First-principles data

According to DFT-r2SCAN, Pt2Pd2Sn (C2/m, No. 12) has a V/N of 15.9 Å³/atom.
At the DFT (LDA) level, a neutral oxygen vacancy (site 3 of 3) in Sc5CO5 (C2/m, No. 12) (relative to the pure elements, supercell of 33 atoms) (remark: doubtful: it includes the strain energy of another functional's geometry) shows a formation energy of 7.19 eV.
According to r2SCAN+SOC, a gallium substitutional on gold in Au3Cu2Zn3 (P-62m, No. 189) (substitution level 1/9) (remark: doubtful: the k-mesh, or the interpolation on it, may be too coarse) has a substitution energy of 0.33 eV.
At the optB88-vdW level, a neutral Se-on-Hg antisite (next to 4 Te) in Hg2ZnSeTe2 (P3m1) (24-atom cell, from the pure elements) (remark: doubtful: it includes the strain energy of another functional's geometry) shows a formation energy of 1.43 eV.